DFT results

| Compound | Space group | System | Theory | Remark | Result |
|---|---|---|---|---|---|
| Y2Os2O7 pyrochlore | - | - | hybrid DFT (HSE06) | the magnetic order is undecided | total magnetic moment per atom 0.00 μ_B/atom |
| Ca3In2O6 | Cmcm | no spin | DFT (r2SCAN) | - | volume per atom 13.2 Å³ per atom |
| ZrMoO5 | P2_1/c, #14 | - | r2SCAN+rVV10 | - | E_f -2.78 eV per atom |
| MnFeB | C2/m, #12 | (101)-oriented surface | DFT (r2SCAN) | - | surface energy γ 2.37 J m⁻² |
| NbMoO4 | Pca21 | (100) surface | r2SCAN+U | - | surface energy γ 1.35 J m⁻² |
| CoWO4(CO2) | Pc, #7 | - | r2SCAN+U+rVV10 | - | maximum local moment m_max 2.57 μ_B; magnetic polarization J 0.00 T; energy of the lowest non-ferromagnetic order relative to the ferromagnetic state -1 meV per magnetic atom |
| Mn2ZnC | P6_3/mmc, #194 | - | DFT (r2SCAN) | - | volume per atom 11.4 Å³ per atom |
| SiAs2S5 | C2, #5 | - | r2SCAN+rVV10 | - | volume per atom 27.4 Å³ per atom |
| Ba2Fe6O11 | P-6, #174 | - | r2SCAN+U | - | net magnetization after relaxing the spin orientations 0.00 T; net moment per magnetic atom from an unconstrained noncollinear calculation 0.00 μ_B |
| Mo3Mn | P4/mmm, #123 | (210)-oriented surface | DFT (r2SCAN) | - | WF 4.04 eV |
| MgPo | Fm-3m, #225 | - | DFT (r2SCAN) | - | incompressibility 43 GPa |
| K3SbTe3Se | R3m, #160 | - | r2SCAN+rVV10 | - | E_f -0.86 eV per atom |
| ScWGe2 | Pbam, #55 | - | DFT (r2SCAN) | - | total magnetic moment per atom 0.00 μ_B/atom |
| HgWI6 | P-1 | - | r2SCAN+rVV10 | - | E_f -0.19 eV per atom |
| RbNaS2 | P-62m | - | r2SCAN+rVV10 | - | theoretical density 2.50 g cm⁻³; energy relative to the most stable decomposition products 90 meV atom⁻¹; energy of cohesion 3.03 eV per atom |
| Cu3NiO5 | P-1, #2 | - | r2SCAN+U | - | volume per atom 9.9 Å³ per atom |